Calculated properties

ωB97M-V/SMD//B3LYP-D4 run on reaction HCl + AlCl2(NH2)(H2O) → NH3 + AlCl3(H2O) in aqueous solution, un-ionized molecules at 1 M in pure water, without explicit solvation (remark: checked against only a few measurements) finished: Gibbs free energy change for the reaction at 25 °C = 6.9 kJ/mol, change in electronic energy on reaction = 5.4 kJ/mol
r2SCAN-D4/SMD//B3LYP-D4 run on the aqueous reaction NH2OH + GeH(GeH3)3 → GeH(GeH3)2(ONH2) + GeH4, undissociated molecules at 1 mol/L in pure water, no explicit solvent (remark: checked against only a few measurements) finished: Gibbs free energy change for the reaction at 25 °C = 18.1 kJ/mol